[r2SCAN + SOC] Cu2SiO3 (Cmc21): undoped electrical conductivity over relaxation time along the a axis at 900 K = 0.00050 ×10¹⁸ per Ω m s, undoped electrical conductivity over relaxation time along the b axis at 900 K = 0.00043 ×10¹⁸ per Ω m s, intrinsic σ/τ along c at 900 K = 0.00029 ×10¹⁸ per Ω m s
[r2SCAN + SOC] BaSr2Bi2 (P-3m1, No. 164) (remark: The undoped crystal's own electrons and holes change the coefficient by 10 μV/K or more up to 10¹⁸ per cm³ at 900 K, and the second set's often at heavier doping and lower temperature too. Those values hang on the gap, and on giving electrons and holes the same relaxation time. r2SCAN usually makes a gap too narrow. HSE06 gives these bands a gap of 1.01 eV): intrinsic σ/τ at 600 K = 0.00027 ×10¹⁸ per Ω m s, intrinsic σ/τ at 900 K = 0.015 ×10¹⁸ per Ω m s